DFT results

amorphous In-Ga-Zn oxide (In:Ga:Zn = 2:1:2), O atom (bonded to 1 In, 1 Ga and 1 Zn; to 1 In and 2 Zn without the defect; 3.28 Å from the defect) at an O vacancy (charge 0; the missing O was bonded to 2 In and 1 Ga; nearest metals In at 1.5 Å, In at 2.0 Å, Ga at 2.1 Å, Ga at 3.2 Å and Zn at 3.4 Å) by r2SCAN meta-GGA (remark: not checked against measurements; a learned potential made the glass; with the core hole its sign may differ) → initial-state O 1s binding energy relative to the average for oxygen in the defect-free film -0.55 eV, initial-state contribution to the O 1s binding energy shift, referenced to the same atom with no defect present 0.23 eV
transition state for conversion of MoO(NH2)2Cl2 and NH3 into MoO(NH2)3Cl and HCl by homogeneous vapor-phase protonolysis, singlet path, step 1 of 2 by ωB97X-D3(BJ) → r(Mo–Cl) of the scissile bond 3.30 angstrom, Mo-Cl Mayer bond order (bond broken by the reaction) 0.28, r(H–N) of the scissile bond 1.06 angstrom, H-N Mayer bond order (bond broken by the reaction) 0.83, separation of the molybdenum and nitrogen atoms between which the reaction forms a bond 2.19 angstrom, Mo-N Mayer bond order (bond formed by the reaction) 0.63
bare Ta(110), P atom (bonded to 4 Ta of the surface) of reacted PH3 (split into P (on Ta) and 3 × H (on Ta)), coverage 0.81 per nm² by RPBE ΔSCF on r2SCAN+rVV10 geometries (remark: its lab check passed, but had no case like this; other products may be lower) → P 2p3/2 core-level binding energy relative to E_F (calibrated against one experimental peak) 127.70 eV
N on O's site near the interface of amorphous HfO2 on amorphous InGaZn4O7, 0.8 Å into the amorphous InGaZn4O7 from interface 2, at a site bonded to 1 Hf + 1 In + 2 Zn, Fermi level at the VBM of amorphous InGaZn4O7, against N2 molecules and O2 molecules by r2SCAN meta-GGA (remark: one site in one model; includes a wider rearrangement of the stack; not checked against measurements) → defect formation energy in charge state +5 -0.87 eV, defect formation energy in charge state +1 3.47 eV
Ni2Al3 (P-3m1), Cl trapped at a vacancy of Al, the lowest of the inequivalent Al sites, Cl next to 3 Al and 1 Ni, host Ni displaced off the lattice sites by RPBE on rescaled r2SCAN geometries (remark: not checked against measurements; the lowest interstitial has a host atom off its site, which may take a high barrier to reach; in the undisturbed crystal it would dissolve less, bind to vacancies much more strongly and perhaps move faster; includes the vacancy's move to another kind of site) → binding energy E_b between the vacancy and the Cl interstitial (zero-point vibrations omitted, positive if binding is favourable) 2.17 eV, trapping energy of interstitial chlorine at the vacancy (positive if trapping is favourable, including r2SCAN zero-point energy) 2.17 eV
hydroxylated α-Al2O3(0001) with 5.1 terminal and 5.1 bridging OH per nm², etch step *Al + *OH + HCl(g) → *Al-Cl + H2O(g) (HCl turning OH into H2O), 1.37 nm² cell by RPBE//r2SCAN+rVV10 (remark: not checked against measurements; a barrierless path may exist; a higher saddle may lie on the way; the saddle covers only a later part of the step; the saddle covers only part of the step) → reverse barrier height measured from the adsorbed product state 0.32 eV
gas-phase oxygen transfer Rh(hfac)(CO) + N2O → RhO(hfac)(CO) + N2, hfac: hexafluoroacetylacetonate by PBE0-D3(BJ)//ωB97X-D3(BJ) (remark: the same calculation in ωB97M-V missed its lab check on activation energies; a far lower saddle may exist) → transition-state enthalpy relative to the separated reactants at 298 K for the triplet pathway 110.0 kJ mol⁻¹
adsorbed Al(CH3)3 on θ-CuAl2(101) with mixed Al/Cu termination by optB88-vdW//rev-vdW-DF2 (remark: the same calculation in rev-vdW-DF2 missed its lab check on binding energies; some starts fell apart, so it may be short-lived) → harmonic Gibbs free energy of adsorption at 10 Pa and 200 °C 0.41 eV, harmonic Gibbs free energy of adsorption at 10 Pa and 300 °C 0.67 eV, harmonic Gibbs free energy of adsorption at 10 Pa and 400 °C 0.93 eV
2H-AlN, (Ti_Al–Ca_Al) defect complex, charge 0 by r2SCAN meta-GGA → net atomic charge from Bader analysis for one N atom 3.6 Å from the center of the defect -2.32 e, net atomic charge from Bader analysis for one Al atom 3.8 Å from the center of the defect 2.40 e, average Bader charge of 2 Al atoms 4.1 Å from the defect center 2.40 e, net atomic charge from Bader analysis for one N atom 4.3 Å from the center of the defect -2.40 e, average Bader charge of 2 Al atoms 4.4 Å from the defect center 2.40 e
C dangling bond (backed by three Si, a C adatom over a second-layer C) with added F near the interface of nitrided SiO2 on the polar faces of 4H-SiC, 0.4 Å into the amorphous SiO2 from interface 1, the Si face, (0001), of 4H-SiC against nitrided SiO2 by r2SCAN meta-GGA (remark: one site in one model; the site was built around H, so may be tight; a lower structure may be missing; not checked against measurements) → F binding energy, interstitial reference 7.3 Å into the 4H-SiC (positive = bound), p-type limit with E_F at the 4H-SiC VBM 2.96 eV, energy to release F into an interstitial site 7.3 Å into 4H-SiC, Fermi level mid-gap in 4H-SiC 4.21 eV, energy gained by moving F from an interstitial site 7.3 Å into 4H-SiC to the bound site, E_F at the conduction-band edge of 4H-SiC 3.67 eV
hydroxyl-terminated monoclinic HfO2 (-111) (terminal OH: 2.3 nm⁻², bridging OH: 2.3 nm⁻², H2O: 2.3 nm⁻²), reacted Sn(NMe2)4 (turned into C8H25N4Sn (with H from the slab, on Hf and O)), coverage 0.76 per nm² by r2SCAN on r2SCAN+rVV10 geometries (remark: other products may be lower) → ΔVL on adsorption with respect to the adsorbate-free substrate -0.35 eV
amorphous In-Ga mixed oxide with a molar In-to-Ga ratio of 3:1, O atom (bonded to 3 In and 1 Ga; to 4 In without the defect; 3.07 Å from the defect) at interstitial H (charge -1; as a hydroxyl; nearest metals In at 2.5 Å, In at 2.5 Å, In at 2.6 Å, In at 2.8 Å and In at 3.2 Å) by r2SCAN meta-GGA (remark: not checked against measurements; a learned potential made the glass; metals trap two of the electrons, and in HSE06 such forms are almost never as stable as charge +1; includes a lasting rearrangement of the glass; without the cell's charged background, about 0.2 eV higher per unit of positive charge; with the core hole its sign may differ) → initial-state O 1s binding energy relative to the average for oxygen in the defect-free film 0.03 eV, initial-state contribution to the O 1s binding energy shift, referenced to the same atom with no defect present -0.33 eV